First-principles data

formula, symmetry, method, remark, result
In3AlP3As, "Amm2, No. 38", PBE, -, V/N 20.7 A^3/atom
Li2NbSbO6, "R3, No. 146", PBE, doubtful, electron effective mass m* 0.84 mₑ